Simulation summary

rev-vdW-DF2//r2SCAN+rVV10 predicts that the reaction O-H* + SiMe3(NMe2) → O-SiMe3* + HNMe2 (first ligand exchange) on α-cristobalite SiO2(101) with 2.4 OSiMe3 and 2.4 OH per nm² (slab model with a 1.63 nm² lateral cell) (remark: r2SCAN+rVV10 missed its lab check on barriers) has a barrier height referenced to the adsorbed state of 0.57 eV, a ΔETS with reactants at infinite separation as reference of 0.14 eV, an Ea,rev (from adsorbed products) of 1.08 eV and an overall activation energy, largest rise from any state to a later one, with desorption included of 0.57 eV. optB88-vdW//r2SCAN+rVV10 gives the reaction HexSH → C6H13S* + H* (by S-H scission, on the surface's metal atoms; HexSH = hexanethiol) on clean TiN(100) surface (1.16 nm² of surface per supercell) (remark: r2SCAN+rVV10 missed its lab check on barriers; a structure isn't fully relaxed; crowded by its periodic images) a surface reaction barrier starting from the adsorbed state of 0.61 eV and a ΔE‡ relative to the separated reactants of -0.71 eV. RPBE//r2SCAN+rVV10 predicts that the reaction SiH3(g) + Cl* → SiH3Cl(g) (abstraction by a radical) at a surface Si atom on chlorine-terminated Si(110) surface (slab model with a 1.25 nm² lateral cell) (remark: r2SCAN+rVV10 missed its lab check on barriers; a barrierless path may exist; includes the strain of a crowded layer) has a barrier height referenced to the adsorbed state of 0.07 eV, a ΔETS with reactants at infinite separation as reference of 0.15 eV, an Ea,rev (from adsorbed products) of 1.42 eV and an overall activation energy, largest rise from any state to a later one, with desorption included of 0.15 eV. rev-vdW-DF2//r2SCAN+rVV10 predicts that the reaction N-SiH3* + NH3 + NH3 → N-SiH2(NH2)* + H2 + NH3 (co-reactant's ligand exchange; following N-H* + SiH3(NiPr2) → N-SiH3* + HNiPr2; the grafted Si is bonded to one NH of the surface) on β-phase Si3N4(0001) with surface group densities of 6.0 nm⁻² (NH2) and 6.0 nm⁻² (NH) (slab model with a 1.50 nm² lateral cell) (remark: r2SCAN+rVV10 missed its lab check on barriers) has a barrier height referenced to the adsorbed state of 1.14 eV, a ΔETS with reactants at infinite separation as reference of 0.49 eV and an Ea,rev (from adsorbed products) of 1.35 eV.